First-principles data

| formula | symmetry | theory | result |
|---|---|---|---|
| Sc2Ge2Te7 | C2/m | r2SCAN | DOS near E_F (about ±0.4 eV) 0.427 states/eV per atom |
| Sr2ZnHg3Al4 | Amm2 | PBEsol | DOS near E_F (about ±0.4 eV) 0.351 states/eV per atom; highest Gamma-point phonon wavenumber of the calculated cell 271.2 cm⁻¹; ΔH_mix relative to SrZn2Al2 (I4/mmm) and SrHg2Al2 (I4/mmm) -8.108 meV/atom |